Q: What does DFT (r2SCAN) give for ordered Mg₀.₆₂₅Zn₀.₃₇₅Se [Cmm2]?
A: The theoretical widest gap near the Fermi level is 2.643 eV and the theoretical gap between filled and empty levels is 2.643 eV.

Task: estimate the HISS result for Ca3Mg3Pd5AuGa6 [C2/m] (close pair) (remark: doubtful: it includes the strain energy of another functional's geometry).
Answer: interaction energy of the pair (negative for attraction) 0.041 eV

Q: What does DFT (r2SCAN) give for the N_O defect (site 6 of 6) in Sr₂H₃B₅O₁₁ [C2] (substitution level 1/22)?
A: The substitution energy is 5.1 eV.

Q: What does DFT (LDA) give for the (111) fcc Co surface (slab thickness = 4.0 Å)?
A: The density of states within about 0.2 eV of the Fermi level is 0.782 states/eV per atom, the spin polarisation near the Fermi level is -49.95 %, the largest spin moment on one atom is 1.687 μB, the magnetocrystalline anisotropy (positive for an easy axis) is 0.097 meV/atom, the magnetocrystalline anisotropy per area of the film (positive for an easy axis) is 0.610 mJ/m² and the orbital moment of the most magnetic element is 0.056 μB.

Task: estimate the DFT-PBEsol result for Hf₂VMo₃Si₃ [Amm2].
Answer: volume 15 Å³ per atom

Q: What does hybrid DFT (HSE06) give for CsAuF₆ [R3̄m]?
A: The volume is 20 Å³ per atom.

Task: estimate the MACE-MPA-0 (machine-learned potential) result for Ca₂Pt₂Ge [Fdd2].
Answer: lowest optical phonon at the zone centre (negative if imaginary) 54.45 cm⁻¹

Task: estimate the DFT (r2SCAN) result for the Alᵢ[0] defect in YAgAl [P31m] (supercell of 54 atoms).
Answer: density of states within about 0.4 eV of the Fermi level 0.503 states/eV per atom

Task: estimate the SevenNet-l3i5 (machine-learned potential) result for Sr₃Ni [P6₃22].
Answer: volume 42 Å³ per atom

Task: estimate the mBEEF result for NiPtAl [Pnma].
Answer: volume 13 Å³ per atom

Q: What does DFT-PBEsol give for the P_Se defect (site 3 of 3) in ordered Mg₀.₅Zn₀.₅S₀.₆₂₅Se₀.₃₇₅ [P3m1] (substitution level 1/9) (remark: doubtful: the moment doesn't fit the electron count, so bands are partly filled on this k-mesh)?
A: The theoretical widest gap near the Fermi level is 1.368 eV and the theoretical gap between filled and empty levels is 0.000 eV.

Q: What does DFT (r2SCAN) give for IrSn₄ [P4/nbm]?
A: The formation energy is -0.1 eV per atom.

Task: estimate the DFT (r2SCAN) result for the P_Al[0] defect (site 2 of 4) in Al₄N₃P [Pm] (supercell of 32 atoms).
Answer: mean outward shift of the defect site's first shell of neighbours 0.195 Å and largest shift of a host atom 0.621 Å

Q: What does DFT-PBEsol give for the Sc_Ta defect in a sheet of TaMoS₂Te₂ (substitution level 1/6)?
A: The density of states within about 0.4 eV of the Fermi level is 0.601 states/eV per atom.

Q: What does r2SCAN+rVV10 give for Hf₃SSe₃Te₂ [P3m1]?
A: The density of states within about 0.4 eV of the Fermi level is 0.171 states/eV per atom.

Q: What does DFT (LDA) give for the (112̄0) Hf₂ZrNbN₃ surface [R3m] (slab thickness = 4.8 Å)?
A: The work function is 3.1 eV.

Task: estimate the DFT (r2SCAN) result for the Cl_F defect (site 1 of 6) in PdAgF₆ [P1̄] (substitution level 1/36) (remark: doubtful: the average over energy may be far from the value at the Fermi level itself, and can even change the other way).
Answer: density of states within about 0.4 eV of the Fermi level 0.478 states/eV per atom

Task: estimate the r2SCAN+rVV10 result for ordered NbSe₀.₇₅S₁.₂₅ [Cm].
Answer: density of states within about 0.4 eV of the Fermi level 0.520 states/eV per atom and energy of mixing from NbSe2 and NbS2 in the P-3m1 structure 0.011 meV/atom

Q: What does PET-OMat-S (machine-learned potential) give for ordered InP₀.₅Sb₀.₅ [I4̄2d] (remark: without LO-TO splitting)?
A: The highest zone-center phonon is 289 cm⁻¹.

Q: What does PET-OMat-S (machine-learned potential) give for Al substituting for Pt (site 3 of 3) in Pt5Au [P4/mmm] (1 in 20)?
A: The substitution energy is -2.8 eV.

Q: What does DFT-PBEsol give for the (101) Zr₅RuFe₄ surface [P4/mmm] (slab thickness = 9.3 Å)?
A: The mean distance to the nearest neighbour is 2.629 Å, the distance between the film's outermost nuclei is 8.570 Å and the shortest distance between two atoms is 2.551 Å.

Q: What does DFT (r2SCAN) give for Hf5ZrN5 [C2/m]?
A: The density of states within about 0.4 eV of the Fermi level is 0.337 states/eV per atom.

Task: estimate the DFT-PBEsol result for Pd7AuAl8 [Cm].
Answer: formation energy -0.7 eV per atom

Task: estimate the hybrid DFT (HSE06) result for W substituting for Zr in ZrPt6Sn [P4/mmm] (1 in 4).
Answer: density of states within about 0.4 eV of the Fermi level 0.292 states/eV per atom

Task: estimate the PET-OMat-S (machine-learned potential) result for the (010) MnP-type WP surface (slab thickness = 9.7 Å).
Answer: surface energy 1.9 J/m²

Task: estimate the DFT (r2SCAN) result for the (11-20) surface of delafossite ScCuO2 [R-3m] (6.4 Å film).
Answer: ionization energy 4.3 eV

Task: estimate the PBEsol+DMFT result for the (001) Ni₂PtF₈ surface [C2/m] (slab thickness = 12.5 Å) (remark: not the ground state).
Answer: largest lasting moment of a d shell in the paramagnet 1.935 μB and largest instantaneous moment of a d shell 1.953 μB

Task: estimate the DFT (r2SCAN) result for the (100) Nb₂VSi₂ surface [P4/mbm] (slab thickness = 13.0 Å).
Answer: surface energy 2.7 J/m²

Q: What does DFT (r2SCAN) give for a neutral Ta-on-Nb antisite in TaNb4Si3 [C2/c] (32-atom cell)?
A: The density of states within about 0.4 eV of the Fermi level is 0.511 states/eV per atom.

Task: estimate the TM result for the Moᵢ[0] defect in MoSiC₂ [R3m] (pure-element reservoirs, 32-atom supercell) (remark: doubtful: it includes the strain energy of another functional's geometry).
Answer: formation energy 1.3 eV

Task: estimate the DFT (r2SCAN) result for Zn substituting for Ga (next to 2 P and 2 Sb) in In3Ga2P3Sb2 [Cm] (1 in 6).
Answer: lattice constant a 14.07 Å, lattice constant b 4.141 Å, lattice constant c 10.39 Å, mean distance from the doped site to its 4 nearest neighbours 2.504 Å and change in volume per atom -0.573 %

Task: estimate the DFT-PBEsol result for the Co_Ni defect (next to 2 In, 6 Ni and 3 Sb) in Ni₆In₂SnSb [P6̄m2] (substitution level 1/24).
Answer: density of states within about 0.4 eV of the Fermi level 0.641 states/eV per atom